Calculated properties

r2SCAN run on NiRuP4 (P2/m) finished: d_NN(P–P) = 2.19 Å, distance between the nearest nickel and phosphorus atoms = 2.26 Å, distance between the nearest ruthenium and phosphorus atoms = 2.34 Å
r2SCAN with spin–orbit coupling run on AuPSe4 (P-1) finished: spin splitting ΔE_VB = 0.00 meV, spin-splitting parameter α of the valence band = 0.00 eV Å, conduction band spin-splitting energy = 0.00 meV, k-linear conduction-band spin-splitting coefficient = 0.00 eV Å